DFT results

Q: What does HISS give for N incorporated on the O sublattice in m-HfO2 (O site surrounded by 3 Hf atoms averaging 2.08 Å away, m_tot(q = +2) = 1 μB, m_tot(q = +1) = 0 μB, q = +1 not in its ground-state configuration) (remark: it has rearranged away from the named sites; one charge is never the lowest (negative U); the host also self-traps holes; such values missed their lab check)?
A: The emission width at 0 K (hole capture at charge +1) is 0.59 eV.